With PBEsol, we obtain for the (100) surface of Ga3PAs2 (Imm2) (7.9 Å film) a VBM depth below vacuum of 5.1 eV.

With LDA, we obtain for the (10-10) facet of rhombohedral LiMg2 (R32, No. 155) (9.5 Å film) an E_vac − E_F of 2.7 eV.